First-principles data

- NdBi2O4I (P4/mmm), O-on-I antisite (O_I): HSE06 (remark: 4f levels left out) trap level Et − Ev (+1/-1) 0.90 eV, trap depth Ec − Et (+1/-1) 1.15 eV
- gadolinium aluminum garnet (Gd3Al5O12): r2SCAN net magnetic moment μ 0.00 μB per atom
- La2Pd4InSn3(001) surface (P-4m2), Pd termination above InSn: r2SCAN work function Φ 4.32 eV
- ZnGaAlO4(110) surface (Imma), a half layer of Zn termination above 2 O: r2SCAN occupied surface-state energy referenced to the valence band top 0.58 eV, lowest empty surface level below the bottom of the conduction band 0.19 eV, mean tensile surface stress (τ11 + τ22)/2 1.2 N/m